Calculated properties

* Na2CdSiSe4 (I-42m), neutral Se_i, 32-atom supercell, referenced to the pure elements: DFT-HSE06 (remark: doubtful: it includes the strain energy of another functional's geometry) ΔEf 1.4 eV
* WRu2Ni (P4/mmm), neutral N_i, periodic cell with 32 atoms: EV93 electronic density of states near the Fermi level (within about 0.4 eV) 0.749 states/eV per atom
* La3Sb (Pm-3m), (311) surface plane, 8.9 Å thick film: vdW-DF3-opt1 WF 3.0 eV
* SrCoTeO5 (C2/c), (010) surface plane, 9.4 Å thick film: DFT-HSE06 calculated electronic band gap 2.6 eV